Simulation summary

Within binary-encounter-Bethe (BEB) theory on G0W0 levels//ωB97X-D3(BJ), gaseous TeBr(NH2) (name: amidobromotellurium) (remark: not checked against measurements) is found to have an electron-impact total ionization cross section (TICS) at 10 eV of 0.516 Å², an electron-impact total ionization cross section (TICS) at 12 eV of 1.58 Å², an electron-impact total ionization cross section (TICS) at 15 eV of 3.74 Å², an electron-impact total ionization cross section (TICS) at 20 eV of 6.72 Å², an electron-impact total ionization cross section (TICS) at 30 eV of 10.3 Å² and an electron-impact total ionization cross section (TICS) at 50 eV of 12.6 Å².
gaseous SnFI (name: fluoroiodotin) was studied in binary-encounter-Bethe (BEB) theory on G0W0 levels//ωB97X-D3(BJ) (remark: not checked against measurements), where its electron-impact total ionization cross section (TICS) at 10 eV equals 0.0509 Å², its electron-impact total ionization cross section (TICS) at 12 eV equals 1.19 Å², its electron-impact total ionization cross section (TICS) at 15 eV equals 2.95 Å², its electron-impact total ionization cross section (TICS) at 20 eV equals 5.51 Å², its electron-impact total ionization cross section (TICS) at 30 eV equals 8.54 Å² and its electron-impact total ionization cross section (TICS) at 50 eV equals 10.4 Å².
gaseous SiH2(CF3) (name: dihydrido(trifluoromethyl)silicon) was studied in binary-encounter-Bethe (BEB) theory on G0W0 levels//ωB97X-D3(BJ) (remark: not checked against measurements), where its electron-impact total ionization cross section (TICS) at 10 eV equals 0.0256 Å², its electron-impact total ionization cross section (TICS) at 12 eV equals 0.222 Å², its electron-impact total ionization cross section (TICS) at 15 eV equals 0.715 Å², its electron-impact total ionization cross section (TICS) at 20 eV equals 2.18 Å², its electron-impact total ionization cross section (TICS) at 30 eV equals 5.01 Å² and its electron-impact total ionization cross section (TICS) at 50 eV equals 7.66 Å².
Within binary-encounter-Bethe (BEB) theory on G0W0 levels//ωB97X-D3(BJ), gaseous Si(OMe)3(dmae) (name: (2-dimethylaminoethoxy)trimethoxysilane) (remark: not checked against measurements) is found to have an electron-impact total ionization cross section (TICS) at 10 eV of 0.235 Å², an electron-impact total ionization cross section (TICS) at 12 eV of 1.02 Å², an electron-impact total ionization cross section (TICS) at 15 eV of 3.72 Å², an electron-impact total ionization cross section (TICS) at 20 eV of 10.6 Å², an electron-impact total ionization cross section (TICS) at 30 eV of 21.2 Å² and an electron-impact total ionization cross section (TICS) at 50 eV of 30.5 Å².
Within binary-encounter-Bethe (BEB) theory on G0W0 levels//ωB97X-D3(BJ), gaseous PHBr (name: bromohydridophosphorus) (remark: not checked against measurements) is found to have an electron-impact total ionization cross section (TICS) at 10 eV of 0.0940 Å², an electron-impact total ionization cross section (TICS) at 12 eV of 0.583 Å², an electron-impact total ionization cross section (TICS) at 15 eV of 2.06 Å², an electron-impact total ionization cross section (TICS) at 20 eV of 4.25 Å², an electron-impact total ionization cross section (TICS) at 30 eV of 6.92 Å² and an electron-impact total ionization cross section (TICS) at 50 eV of 8.53 Å².
Within binary-encounter-Bethe (BEB) theory on G0W0 levels//ωB97X-D3(BJ), gaseous Sc(OMe)3 (name: trimethoxoscandium) (remark: not checked against measurements) is found to have an electron-impact total ionization cross section (TICS) at 10 eV of 0.0259 Å², an electron-impact total ionization cross section (TICS) at 12 eV of 0.974 Å², an electron-impact total ionization cross section (TICS) at 15 eV of 2.61 Å², an electron-impact total ionization cross section (TICS) at 20 eV of 6.68 Å², an electron-impact total ionization cross section (TICS) at 30 eV of 12.4 Å² and an electron-impact total ionization cross section (TICS) at 50 eV of 17.4 Å².
gaseous SnH3(NEt2) (name: (diethylamido)trihydridotin) was studied in binary-encounter-Bethe (BEB) theory on G0W0 levels//ωB97X-D3(BJ) (remark: not checked against measurements), where its electron-impact total ionization cross section (TICS) at 10 eV equals 0.327 Å², its electron-impact total ionization cross section (TICS) at 12 eV equals 0.839 Å², its electron-impact total ionization cross section (TICS) at 15 eV equals 3.11 Å², its electron-impact total ionization cross section (TICS) at 20 eV equals 7.75 Å², its electron-impact total ionization cross section (TICS) at 30 eV equals 14.2 Å² and its electron-impact total ionization cross section (TICS) at 50 eV equals 19.0 Å².
gaseous PH2(SiMe3) (name: (trimethylsilyl)phosphine) was studied in binary-encounter-Bethe (BEB) theory on G0W0 levels//ωB97X-D3(BJ) (remark: not checked against measurements), where its electron-impact total ionization cross section (TICS) at 10 eV equals 0.152 Å², its electron-impact total ionization cross section (TICS) at 12 eV equals 0.908 Å², its electron-impact total ionization cross section (TICS) at 15 eV equals 2.96 Å², its electron-impact total ionization cross section (TICS) at 20 eV equals 7.45 Å², its electron-impact total ionization cross section (TICS) at 30 eV equals 13.4 Å² and its electron-impact total ionization cross section (TICS) at 50 eV equals 17.5 Å².
Within binary-encounter-Bethe (BEB) theory on G0W0 levels//ωB97X-D3(BJ), gaseous TeCl(NHtBu) (name: (tert-butylamido)chlorotellurium) (remark: not checked against measurements) is found to have an electron-impact total ionization cross section (TICS) at 10 eV of 0.625 Å², an electron-impact total ionization cross section (TICS) at 12 eV of 1.63 Å², an electron-impact total ionization cross section (TICS) at 15 eV of 4.43 Å², an electron-impact total ionization cross section (TICS) at 20 eV of 9.74 Å², an electron-impact total ionization cross section (TICS) at 30 eV of 17.0 Å² and an electron-impact total ionization cross section (TICS) at 50 eV of 22.3 Å².